r²SCAN+rVV10//rev-vdW-DF2 run on the reaction Ir(CH2CHCH2)3* → Ir(CH2CHCH2)2* + CH2CHCH2* on Ir(111) precovered with 5.6 CO per nm², 1.61 nm² cell (remark: the same calculation in rev-vdW-DF2 missed its lab check on clean surfaces' barriers; the barrier may be too high, as the path starts above the reactants' lowest state; no saddle was found on the path; it binds differently on the clean surface; the clean surface's value is doubtful) finished: shift in the gas-referenced energy maximum of the proposed path relative to the clean surface = 0.64 eV